Q: What does r2SCAN+rVV10 give for Mo(NMe2)4 adsorbed on Si0.5Ge0.5(100)-(2×1), with one H on each dimer atom (coverage 0.82 per nm², intact) (remark: the gap nearly closes, so it's sensitive to the cell and method; one random arrangement of the alloy)?
A: The shortest nonbonded distance from adsorbate H to surface Ge is 2.95 Å.